At the r²SCAN+rVV10 level, orthorhombic beryllium imide (Pmn21, No. 31) shows a net magnetic moment μ of 0.0 μB per atom. At the r²SCAN level, Zn5Ga12O2N14 (Pm) shows a net magnetic moment μ of 0.0 μB per atom. At the r²SCAN level, monoclinic MgInAlO4 (P2/m, No. 10) shows a net magnetic moment μ of 0.0 μB per atom. According to r²SCAN+rVV10, monoclinic TeS2O8 (C2, No. 5) has a net magnetic moment μ of 0.0 μB per atom.